formula; space group; theory; average volume per atom [Å3/atom]
trigonal GeSi3; #164; r2SCAN+rVV10; 21